Calculations on Ag2K (P63/mmc, hexagonal) with DFT-r2SCAN yield a lowest plasmon of 3.99 eV and a width of clear window above plasmon of 0.00 eV.